DFT results

We ran r²SCAN+rVV10 on BeIBr (Ima2, No. 46) and found that its V_zz(Be) is 0.04 ×10²¹ V/m², its η of the EFG at Be is 0.39, its absolute value of eQV_zz/h at the beryllium nucleus is 0.051 MHz, its frequency of the uppermost Be NQR line is 0.026 MHz, its V_zz(I) is -34.9 ×10²¹ V/m² and its η of the EFG at I is 0.34. When MgCu4Sn-type Ni₄MgNd is calculated with r2SCAN, the mean Bader effective charge Q_B of Nd is 1.24 e, the mean Bader effective charge Q_B of Mg is 1.52 e and the mean Bader effective charge Q_B of Ni is -0.69 e.